Crystal; Symmetry; System; Functional; Remark; Result; observed
PtOs₅Cr₉; Cmm2; -; GGA-PBE; -; E_f 0.11 eV atom⁻¹; -
W7Mo; P-4m2; +2% uniaxial strain along [110], other dimensions held; r²SCAN; -; "average nearest-neighbor distance ⟨dNN⟩ 2.615 angstrom; shortest center-to-vertex distance in the Mo coordination polyhedron 2.521 angstrom; longest Mo bond length in the first coordination shell 3.145 angstrom"; -
ordered Zr₀.₈Ti₀.₂N; R3̄m; -; RPBE; -; calculated energy band gap 0.00 eV; -
Y₂GeSiO₇; Cm; -; GGA-PBE; -; mean atomic volume 13.9 Å³ per atom; -
H2Sb2TiO6; P-3m1; -; MACE-MPA-0+D3(BJ) (machine-learned potential); -; lowest zone-center optical phonon frequency (negative if imaginary) -122.7 cm-1; -
Mo₂WNbS₈; P3m1; -; LDA; doubtful: the average over energy may be far from the value at the Fermi level itself, and can even change the other way; density of electronic states g(E) within roughly 0.4 eV on either side of the Fermi level 0.190 states/eV per atom; -
C15 Al₂Sc; Fd3̄m; -; GGA-PBEsol; -; E_f -0.49 eV atom⁻¹; formation enthalpy -141.6 kJ/mol (reaction calorimetry)
YScTa2O8; P2; +2% uniaxial strain along [010], other dimensions held; MACE-MPA-0 (machine-learned potential); -; "ΔE vs. the undeformed cell 3.023 meV/atom; uniaxial normal stress (compression negative) 3.839 GPa"; -